Computed values

[r²SCAN] Cd1 F6 Si1 (space group R-3, rhombohedral), under biaxial strain of -1% in the (10-10) plane (remark: without LO-TO splitting): highest-frequency Γ mode without LO–TO splitting = 712 cm⁻¹
[r²SCAN] I5 In4 Rb1 (space group I4/m, tetragonal), under biaxial strain of +0.75% in the (001) plane (remark: without LO-TO splitting): highest-frequency Γ mode without LO–TO splitting = 107 cm⁻¹
[r2SCAN+D4] monoclinic Cu2SiS3 (space group Cc), +3.6% uniaxial strain along [001] (remark: without LO-TO splitting): highest-frequency Γ mode without LO–TO splitting = 555 cm⁻¹
[GGA-PBEsol] Li1 Lu2 Nb1 O6 (space group R3, rhombohedral) (remark: without LO-TO splitting): highest-frequency Γ mode without LO–TO splitting = 711 cm⁻¹
[GGA-PBEsol] SnSi3 (space group P-3m1), +1.5% uniaxial strain along [0001] (remark: without LO-TO splitting): highest-frequency Γ mode without LO–TO splitting = 456 cm⁻¹
[GGA-PBEsol] Cu1 In3 Pd4 (space group P4/mmm, tetragonal) (remark: without LO-TO splitting): highest-frequency Γ mode without LO–TO splitting = 186 cm⁻¹
[GGA-PBEsol] K1 Na1 Sc1 Te4 Y1 (space group P2/m, monoclinic) (remark: without LO-TO splitting): highest-frequency Γ mode without LO–TO splitting = 216 cm⁻¹
[PET-OMat-S (machine-learned potential)] Cd6 S3 Se1 Te2 (space group C2/m, monoclinic) (remark: without LO-TO splitting): highest-frequency Γ mode without LO–TO splitting = 203 cm⁻¹
[r²SCAN] Hf4Si3Ge (space group Pm), on the lattice of Pt4Si3Ge (remark: without LO-TO splitting): highest-frequency Γ mode without LO–TO splitting = 513 cm⁻¹
[SevenNet-0 (machine-learned potential)] Ga1 N4 Sc2 Y1 (space group Pm, monoclinic) (remark: without LO-TO splitting): highest-frequency Γ mode without LO–TO splitting = 622 cm⁻¹
[HSE03] Pd2In3 (space group P-3m1), -2.4% biaxial strain in the (0001) plane (remark: doubtful: the k-mesh, or the interpolation on it, may be too coarse; without LO-TO splitting): highest-frequency Γ mode without LO–TO splitting = 181 cm⁻¹
[MACE-MPA-0+D3(BJ) (machine-learned potential)] ordered Cd0.8Hg0.2Se (space group R3m, rhombohedral), under an applied pressure of 8 GPa (remark: without LO-TO splitting): highest-frequency Γ mode without LO–TO splitting = 228 cm⁻¹